Calculated properties

Calculations on Sn2TiGe3Se12 in P1 (on the lattice of Sn2SiGe3Se12) with r2SCAN meta-GGA yield a calculated smallest direct gap of 1.231 eV.